Computed values

compound, space group, functional, density of states within about 0.2 eV of the Fermi level [states/eV per atom]
Ta2WTiSi4 (tantalum tungsten titanium silicide), "Pmm2, no. 25", r2SCAN meta-GGA, 0.400
MgCuP (magnesium copper phosphide), "P-62m, no. 189", WC, 0.034